First-principles data

| compound | space group | system | functional | remark | result |
|---|---|---|---|---|---|
| Ti2Te | P63/mmc | - | PBEsol+DMFT | - | largest lasting moment of a d shell in the paramagnet 0.152 μB; largest instantaneous moment of a d shell 1.671 μB; mass enhancement of the quasiparticles 1.232 |
| La2FeZnO6 | R-3 | - | PBEsol+DMFT | - | largest lasting moment of a d shell in the paramagnet 2.029 μB; largest instantaneous moment of a d shell 2.334 μB |
| ilmenite nickel titanate | - | uniaxial [0001] strain of -1.5%, laterally clamped | PBEsol+DMFT | not the ground state | largest lasting moment of a d shell in the paramagnet 1.849 μB; largest instantaneous moment of a d shell 1.894 μB |
| Li2AgAuTiS4 | I222 | - | PBEsol+DMFT | - | largest lasting moment of a d shell in the paramagnet 0.056 μB; largest instantaneous moment of a d shell 1.501 μB |
| ZnCrF6 | R-3 | +1.2% uniaxial strain along [0001] | PBEsol+DMFT | - | largest lasting moment of a d shell in the paramagnet 1.968 μB; largest instantaneous moment of a d shell 2.207 μB |
| ordered Co3Si0.5Ge0.5 | Fm-3m | - | PBEsol+DMFT | - | largest lasting moment of a d shell in the paramagnet 0.578 μB; largest instantaneous moment of a d shell 1.524 μB; mass enhancement of the quasiparticles 1.988 |
| TiGa2Al | I-4m2 | - | PBEsol+DMFT | - | largest lasting moment of a d shell in the paramagnet 0.129 μB; largest instantaneous moment of a d shell 1.653 μB; mass enhancement of the quasiparticles 1.127 |
| ZrMoSe3Te | P3m1 | at a pressure of 4 GPa | PBEsol+DMFT | - | largest lasting moment of a d shell in the paramagnet 0.000 μB; largest instantaneous moment of a d shell 1.776 μB; mass enhancement of the quasiparticles 1.003 |
| FeAsTe | P21/c | - | PBEsol+DMFT | - | largest lasting moment of a d shell in the paramagnet 0.061 μB; largest instantaneous moment of a d shell 1.604 μB |
| NiAu2In4 | R-3m | constrained to the PdAu2In4 lattice | PBEsol+DMFT | - | largest lasting moment of a d shell in the paramagnet 0.060 μB; largest instantaneous moment of a d shell 0.971 μB; mass enhancement of the quasiparticles 1.100 |
| HfTiGe4 | Amm2 | - | PBEsol+DMFT | - | largest lasting moment of a d shell in the paramagnet 0.082 μB; largest instantaneous moment of a d shell 1.629 μB; mass enhancement of the quasiparticles 1.068 |
| Rh2Ni4In2BC | I4/mmm | - | PBEsol+DMFT | - | largest lasting moment of a d shell in the paramagnet 0.081 μB; largest instantaneous moment of a d shell 1.210 μB; mass enhancement of the quasiparticles 1.237 |